Computed values

4H-SiC, I_C defect, 4H polytype, hexagonal (h) C site, charge +3, no free-carrier scattering, 1e20 defects/cm³, averaged over directions by PBEsol (partly with r2SCAN force constants) + T-matrix and Boltzmann transport (remark: the same calculation in r2SCAN missed its lab check on dopants that give free carriers; from a small supercell, whose images affect the defect strongly) => lattice thermal conductivity at 300 K with defect scattering from the mass difference only 145 W/mK
amorphous 2:1:1 indium-gallium-zinc oxide, O atom (bonded to 3 In and 1 Zn; 3.63 Å from the defect) at an O vacancy (charge 0; the missing O was bonded to 1 In, 1 Ga and 1 Zn; nearest metals Ga at 1.4 Å, In at 1.8 Å, Zn at 2.0 Å, In at 3.6 Å and In at 3.8 Å) by HSE06 on r2SCAN geometries (remark: such values missed their lab check; a learned potential made the glass) => ¹⁷O QCC (C_Q) 3.35 MHz
bare NiAl(110), surface Ni atom (bonded to 6 Al and 4 Ni, and to I of the adsorbate; 0.1 Å below the adsorbate-free surface's top heavy atom; one of 2 alike) beside intact adsorbed TiI4, coverage 1.08 per nm² by r2SCAN+rVV10 (remark: at best metastable, as a reacted form is lower) => smallest bonded Ni–Al distance 2.46 angstrom, maximum Ni–Al bond length 2.53 angstrom, minimum bond distance r_min(Ni–Ni) 2.83 angstrom, longest Ni-Ni bond distance 2.89 angstrom, distance from surface Ni to the bonded I atom of the adsorbate 2.74 angstrom
Si vacancy on Ni-terminated δ-Ni2Si(100), ideal cut, lowest-energy termination by r2SCAN + transition-state theory with r2SCAN vibrations (remark: this method missed its lab check on pure metals' adatoms; its lowest form is Ni vacancy plus Ni on Si's site; a lower path may exist; uses lower magnetic states in which it wasn't relaxed) => log10 D of the defect itself, not weighted by its concentration, in cm²/s at 300 °C along [010] -15.2, common logarithm of the surface mass-transport product δD (cm³/s) for diffusion along [010] in stoichiometric material at 100 °C -50.0, common logarithm of the surface mass-transport product δD (cm³/s) for diffusion along [010] in stoichiometric material at 300 °C -36.1, common logarithm of the surface mass-transport product δD (cm³/s) for diffusion along [010] in stoichiometric material at 400 °C -32.3
aqueous Si(OH)2F-OSi(OH)3 + OH⁻ reaction (Si–O cleavage, SiO2 cluster model), 4 further explicit waters, etchant at 1 mol/L, associative path by ωB97M-V/C-PCM//B3LYP-D4 (remark: this method missed its lab check) => activation free energy at 25 °C (largest rise from the reactants or any earlier minimum) 45.5 kJ mol⁻¹, per-bond log10 TST rate (rate in s⁻¹) for 1 M etchant at T = 25 °C 4.8
gaseous MgO, name: magnesium monoxide by ωB97M-V//ωB97X-D3(BJ) => O 2p contribution to the orbital occupied by the extra electron at the optimized anion geometry 94 %, share of the attached electron's orbital in the relaxed anion not accounted for by the isolated atoms' occupied shells 6 %, r_rms of the extra electron's orbital in the relaxed anion 1.1 angstrom
amorphous InGaZnO4 of low density (4.75 g/cm³), In atom (with a share of the trapped electrons; neighbours O at 2.10, 2.23, 2.31, 2.43 and 2.45 Å; nearest metal In at 2.81 Å; 2.02 Å from the defect) at an O vacancy (charge 0; the missing O was bonded to 3 In and 1 Ga; nearest metals In at 2.0 Å, Ga at 2.0 Å, In at 2.2 Å, In at 2.5 Å and Zn at 3.5 Å) by r2SCAN meta-GGA (remark: such values missed their lab check, which had only other elements; a learned potential made the glass) => C_Q(¹¹⁵In) -329 MHz, ηQ 0.21
clean Mo(110), reaction Hf(NMe2)4 → Hf(NMe2)3* + NMe2* (Hf(NMe2)4 = tetrakis(dimethylamido)hafnium) at a full inhibitor layer of butanethiol (bound by BuSH → C4H9S* + ½ H2; 5.9 per nm²), 1.54 nm² cell by rev-vdW-DF2//r2SCAN+rVV10 (remark: not checked against measurements; a surface atom is drawn up, over an unknown barrier; from a constrained structure, not a true saddle) => apparent activation energy relative to the separated reactants 7.04 eV, ETS − EIS, with the adsorbed state as initial state (IS) 7.57 eV, shift of the transition-state energy by the inhibitor, inhibited less uninhibited surface, each at its best site 9.78 eV
cuprostibite (Cu2Sb) by RPBE (remark: not checked against measurements) => product of bulk resistivity and electron mean free path for current along a, with constant mean free path 11.1 ×10⁻¹⁶ Ω m², ρ₀λ product along c (constant mean free path approximation) 12.8 ×10⁻¹⁶ Ω m², (ρ₀λ)_avg, average over transport directions, constant mean free path 11.6 ×10⁻¹⁶ Ω m²
alpha-quartz GeO2 (P3121), N migration by the interstitial mechanism, path: the lowest for long-range travel, charge -1 by r2SCAN meta-GGA (remark: a rival form or path lies close; not checked against measurements) => activation volume for migration (positive when the barrier increases with pressure) -8.7 Å3, strain derivative of the migration barrier for biaxial strain in the (001) plane (tensile positive) 50 meV/%, lowest (signed) strain coefficient of the migration energy among orientations, under uniaxial tension along [100] 0 meV/%, highest change in migration barrier per unit tensile strain over all orientations, uniaxial stress along [100] 33 meV/%
freestanding (100)-oriented monoclinic HfO2 (P21/c) thin film with a thickness of 5 cation layers, bare by r2SCAN+rVV10 (remark: this method missed its lab check) => relaxation of the metal-layer spacing d_1,2 compared with the bulk crystal (first layer on the side with the higher vacuum energy level) -2.3 %, relaxation of the metal-layer spacing d_2,3 compared with the bulk crystal (first layer on the side with the higher vacuum energy level) 0.1 %, relaxation of the metal-layer spacing d_3,4 compared with the bulk crystal (first layer on the side with the higher vacuum energy level) -1.6 %, relaxation of the metal-layer spacing d_4,5 compared with the bulk crystal (first layer on the side with the higher vacuum energy level) -1.7 %
monoclinic ZrO2, Li_Zr defect, in its lowest form at each charge by HSE06 hybrid DFT (remark: not checked against measurements) => CTL (-1/-3) referenced to the valence band edge, cell volume changed hydrostatically by -1.5% 1.767 eV, CTL (-1/-3) referenced to the valence band edge, cell volume changed hydrostatically by +1.5% 1.691 eV, (-1/-3) charge transition level above the VBM at -2% biaxial strain in the (001) plane 1.932 eV, ε(-1/-3) − E_VBM under [100] uniaxial stress at -1% strain 1.756 eV, ε(-1/-3) − E_VBM under [100] uniaxial stress at +1% strain 1.701 eV
an isolated pair of neutral P and La atoms, lowest electronic state found, relative to the separate atoms by scalar-relativistic LDA (remark: not checked against measurements) => pair potential V(r) at r = 0.25 Å 8768.7 eV, pair potential V(r) at r = 0.3 Å 5807.4 eV, pair potential V(r) at r = 0.35 Å 3913.0 eV, pair potential V(r) at r = 0.4 Å 2728.9 eV, pair potential V(r) at r = 0.45 Å 1974.0 eV, pair potential V(r) at r = 0.5 Å 1472.9 eV
2H-WS2 (P63/mmc) substitutionally doped with niobium to 7.7×10²⁰ cm⁻³ (4.17% of the tungsten sites), bulk layered crystal, periodic array of neutral dopants, at the undoped r2SCAN+rVV10 lattice, no spin-orbit coupling by LAK on r2SCAN+rVV10 geometries (remark: not checked against measurements) => EV − EF (undoped host with the same number of holes in jellium) 0.437 eV
clean Ru(0001), MoO2Br2 adsorbed, 1.01 nm² cell by RPBE//r2SCAN+rVV10 (remark: not checked against measurements; the adsorbed molecule has a nearly broken bond) => adsorption energy for molecular (undissociated) adsorption, negative if favorable -1.62 eV
transition state of the gas-phase ligand exchange Pt(acac)2 + SiH2Cl2 → Pt(acac)Cl + SiH2ClOC(CH3)(CHC(CH3)(O)), singlet path, step 2 of 2; acac: acetylacetonate by ωB97X-D3(BJ) => r_Pt–O (bond cleaved in the reaction) 2.04 angstrom, Mayer bond order of the reaction's scissile Pt–O bond 0.47, r_Si–Cl (bond cleaved in the reaction) 2.46 angstrom, Mayer bond order of the reaction's scissile Si–Cl bond 0.57, platinum–chlorine distance for the bond that the reaction forms 2.32 angstrom, MBO of the Pt–Cl bond that forms in the reaction 0.60